{"formula": "tetragonal Sn2Pb3SeTe4", "sg": "I4/mmm, No. 139", "xc": "hybrid DFT (HSE06)", "theoretical Eg (direct) [eV]": 0.333}
{"formula": "orthorhombic CdBaS2", "sg": "Pnma, No. 62", "xc": "TASK", "theoretical Eg (direct) [eV]": 3.036}
{"formula": "monoclinic SnPbS2", "sg": "P2_1/c, No. 14", "case": "two-dimensional structure, 3 ML", "xc": "HISS", "theoretical Eg (direct) [eV]": 2.059}
{"formula": "orthorhombic Mg2SSe", "sg": "Pmmn, No. 59", "case": "(100) facet, 3.8 Å thick film", "xc": "HSE06@PBE", "theoretical Eg (direct) [eV]": 2.897}
{"formula": "trigonal Li6NCl3", "sg": "P-3m1, No. 164", "case": "(11-20) facet, 7.2 Å thick film", "xc": "HSE12", "theoretical Eg (direct) [eV]": 2.940}
{"formula": "monoclinic ThLi2K2S4", "sg": "C2/m, No. 12", "xc": "hybrid DFT (HSE06)", "theoretical Eg (direct) [eV]": 3.531}
{"formula": "RhSbSe4", "sg": "C2/m", "case": "sheet, 3 layers", "xc": "N12", "theoretical Eg (direct) [eV]": 0.896}
{"formula": "Cd3Zn2Se2Te3", "sg": "Imm2", "case": "(010) surface, 8.7 Å film", "xc": "DFT-PBEsol", "theoretical Eg (direct) [eV]": 1.192}
{"formula": "trigonal ZnCdBeTe3", "sg": "P3m1, No. 156", "xc": "hybrid DFT (HSE06)", "theoretical Eg (direct) [eV]": 2.064}
{"formula": "In2Al3P3As2", "sg": "Cm", "case": "(010) surface, 8.1 Å film", "xc": "r2SCAN+D3(BJ)", "theoretical Eg (direct) [eV]": 1.796}
{"formula": "trigonal Mg2SrP2O8", "sg": "P-3, No. 147", "case": "(10-11) facet, 11.8 Å thick film", "xc": "r2SCAN+rVV10", "theoretical Eg (direct) [eV]": 4.869}
{"formula": "MgZn2Te3", "sg": "Cmc21", "xc": "HISS", "theoretical Eg (direct) [eV]": 2.766}